At the r2SCAN level, Zr$_{2}$CuGa$_{2}$ [P4/mbm] shows a ρλ product along the least favorable axis of 38.0 ×10⁻¹⁶ Ω m². At the r2SCAN level, LaRh$_{6}$GeSb$_{3}$ [P$\bar{6}$m2] shows a 4s orbital population per Ge atom (occupied states) of 1.4, an occupied Ge 4s band center relative to the Fermi level of -9.73 eV, a 4p orbital population per Ge atom (occupied states) of 2.7, an occupied Ge 4p band center relative to the Fermi level of -4.39 eV, a 5s orbital population per Sb atom (occupied states) of 1.5 and an occupied Sb 5s band center relative to the Fermi level of -10.54 eV. According to r2SCAN, La2Co3Ge [R-3m] has a magnitude of e²qQ/h at the Co site of 32.9 MHz, a max. NQR freq. (Co) of 6.55 MHz, a zz component of the Ge electric-field-gradient tensor in its principal axis system of 11.9 ×10²¹ V/m², an EFG asymmetry (Ge) of 0.00, a magnitude of e²qQ/h at the Ge site of 56.2 MHz and a max. NQR freq. (Ge) of 9.36 MHz. At the HSE06 level, Rb$_{5}$H$_{4}$At [C2/m] shows a calculated E$_{g}$ (direct) of 3.91 eV, a calculated band gap in the presence of spin-orbit coupling of 3.62 eV and a calculated minimum vertical band gap in the presence of SOC of 3.70 eV. At the r2SCAN level, Hf3Zr7 [Immm] shows an average Bader volume of Hf of 27.0 Å3 and an average Bader volume of Zr of 21.3 Å3. At the r2SCAN level, Hf2MoC3 [P-3m1] shows an unscreened intraband plasma energy of 3.10 eV, a lowest bare plasma energy over all polarisations of 3.01 eV, a position of the lowest plasmon resonance of 22.72 eV, a percentage of solar radiation absorbed by an opaque slab of 47 %, a VLT (10 nm film) of 30 % and a bandwidth of hyperbolic dispersion of 0.00 eV. According to r²SCAN+SOC, C$_{18}$H$_{22}$N$_{2}$O$_{6}$ [C2] has a valence-band spin-splitting energy of 0.00 meV and a spin splitting of the conduction band of 0.00 meV. At the r2SCAN level, Sc$_{2}$TiCo$_{5}$B$_{2}$ [P4/mbm] shows a bulk modulus B$_{0}$ of 178 GPa.